DFT results

diffusion of the Al vacancy along the Σ5 (310)[001] symmetric tilt grain boundary in CsCl-type RhAl | DFT (r2SCAN) (remark: not checked against measurements) | energy of the defect at the boundary minus that of the same defect in bulk RhAl: -0.17 eV